First-principles data

A vacancy on the O sublattice next to a F dopant on an O site in quartz (O2Si) in P3221 (charge -1, atom: F with 1 Si at 1.72 Å, part of the defect) was studied in r²SCAN, where its ground-state Bader charge of F equals -0.89 e.
An F atom (bonded to Xe) of intact adsorbed XeF2 on amorphous Al2O3 with 7.2 F atoms/nm² (adsorption density 0.90 nm⁻²) was studied in r²SCAN on r²SCAN+rVV10 geometries (remark: one small patch, and a learned potential made the glass; the surface is metastable, as it has a lower form; at best metastable, as a reacted form is lower), where its Bader charge on F in the ground state equals -0.52 e.
Within r²SCAN on r²SCAN+rVV10 geometries, an F atom (bonded to Hf of the surface; accepting an H bond from O) of reacted HF (split into F (on Hf) and H (on O)) on clean m-HfO2(-111) (adsorption density 0.76 nm⁻²) (remark: other products may be lower) is found to have a Bader charge on F in the ground state of -0.74 e, a Bader charge on F in the core-hole state, including the charge of the hole of 0.01 e and a screening electrons gained by the adsorbate with the core hole (Bader count, which overstates charge transfer) of 0.24.